1. orthorhombic Pca2₁ HfO2, (101) film, biaxial strain ε = 0%, uniform switching, tetragonal pathway: r²SCAN+rVV10 volume per cation site (at the transition state) 33.03 Å³, calculated band gap (at the transition state) 5.27 eV
2. B1-phase ZnO with Ca occupying 8.33% of cation sites, zero stress, one Zn44Ca4O48 special quasirandom structure (SQS): r²SCAN+rVV10 volume per cation site 19.86 Å³